DFT results

amorphous InGaZnO4 of low density (4.75 g/cm³), Zn atom (bonded to 4 O at 1.97 to 2.04 Å), defect-free, quenched sample 4 by HSE06 on r2SCAN geometries (remark: such values missed their lab check; a learned potential made the glass) -> C_Q(⁶⁷Zn) 12.0 MHz